AM05 predicts that Ag(Pd) (site 3 of 3) in FePd3 (space group #12) (1-in-24 replacement) (remark: doubtful: it includes the strain energy of another functional's geometry) has a substitutional energy of 0.43 eV.

PBEsol gives W(Zr) in Sr2ZrAlO6 (space group #225) (1-in-4 replacement) a substitutional energy of -1.10 eV.

r²SCAN+rVV10 gives In(Si) in orthorhombic ZnSiN2 (space group #33) (1-in-8 replacement) a substitutional energy of 6.02 eV.

HSE06 predicts that Se(Sb) (site 2 of 8) in InGa4Al3Sb8 (space group #8) (1-in-24 replacement) (remark: doubtful) has a substitutional energy of -0.07 eV.

r²SCAN+rVV10 gives Ag(Cd) in Cs4CdZnPb2 (space group #12) (1-in-4 replacement) a substitutional energy of 0.66 eV.

r²SCAN+SOC predicts that K(Sr) in SrCa2Ga2 (space group #127) (1-in-6 replacement) (remark: doubtful: it includes the strain energy of another functional's geometry) has a substitutional energy of 0.80 eV.

BLYP predicts that Ti substituting for Zr (8-fold site) in Zr5Ir3 (space group P63/mcm) (1 in 20) (remark: doubtful: it includes the strain energy of another functional's geometry) has a substitutional energy of -0.18 eV.

r2SCAN gives Bi(Se) (site 2 of 2) in CdZnSeTe (space group #24) (1-in-8 replacement) (remark: doubtful) a substitutional energy of 2.41 eV.

HSE06 predicts that Sn substituting for In (site 1 of 2) in HfTiNi2Cu2In2 (space group P-4m2) (1 in 8) has a substitutional energy of -0.40 eV.

r2SCAN gives Ir(Ni) in B2 NiAl (space group #221) (1-in-16 replacement) a substitutional energy of -0.58 eV.

PBEsol gives Bi(Ca) in CaAg2Se2 (space group #164) (1-in-6 replacement) a substitutional energy of 4.39 eV.

PBEsol gives Br(P) in Y6SbP2Se3 (space group #2) (1-in-6 replacement) a substitutional energy of 1.16 eV.